Calculated properties

B2 KI(110), film 15.4 angstroms in thickness by PBEsol+D3 → EA 2.18 eV; vs observed: KI (Fm-3m): electron affinity 1.1 eV
InAlO3(100) (space group C2/m, no. 12), film 6.3 angstroms in thickness by PBE0@PBE → EA 3.40 eV
ordered HfS1.5Se0.5 (space group Cm, no. 8), 2D sheet, thickness of 3 layers by rVV10 → EA 5.25 eV
CaH2(110) (space group Fm-3m, no. 225), film 11.4 angstroms in thickness by r2SCAN meta-GGA → EA 1.95 eV